Computed values

formula, symmetry, system, theory, remark, result
Fe4IrAl5, P4/mmm, -, PBEsol, -, lattice constant a 2.883 Å; lattice constant c 14.31 Å; density 7.683 g/cm³; mean distance to the nearest neighbour 2.479 Å
EuPd5, P6/mmm, -, PET-OMat-S (machine-learned potential), -, volume 19 Å³ per atom
orthorhombic MgBeZn2Se4, Aem2, -, HSE06, -, energy of formation -1.0 eV per atom
hexagonal FeGa2Al6, P-62m, up-up-down spin configuration, r2SCAN, doubtful, volume 16 Å³ per atom
MgHg2S3, Cc, -, SevenNet-0 (machine-learned potential), -, shear modulus (Hill average) 13.58 GPa; Young's modulus (Hill average) 37.31 GPa; Poisson's ratio (Hill average) 0.374; longitudinal speed of sound in a polycrystal 3.466 km/s; transverse speed of sound in a polycrystal 1.556 km/s; elastic Debye temperature 177.0 K
hexagonal Y3AuZn2Al3, P-62m, at the lattice parameters of Y3NiZn2Al3, MS-B86bl, -, density of states within about 0.2 eV of the Fermi level 0.447 states/eV per atom
monoclinic C16F8I2, P21/c, at 6 gigapascals, r2SCAN+D3(BJ), -, longest distance from C to its first shell of neighbours 1.406 Å; change in volume -19.64 %
trigonal Ti2Si2WC5, P3m1, -, vdW-DF3-opt1, -, density of states within about 0.2 eV of the Fermi level 0.389 states/eV per atom
ThCr2Si2-type NpCo2Si2, -, -, LDA, not the ground state, energy of formation -0.5 eV per atom
tetragonal LiCd2InSe4, I-42m, "(001) in-plane biaxial strain of +3%, no out-of-plane cell relaxation", PBE0, -, theoretical smallest direct gap 2.517 eV
tetragonal FeAgO4, I-4, -0.8% (100) biaxial strain, r2SCAN+rVV10, -, density of states within about 0.2 eV of the Fermi level 0.343 states/eV per atom; spin polarisation near the Fermi level 60.74 %; largest spin moment on one atom 1.099 μB
tetragonal Cu5SnSi, P4/mmm, -3% [110] uniaxial strain, HSE06, -, density of states within about 0.2 eV of the Fermi level 0.217 states/eV per atom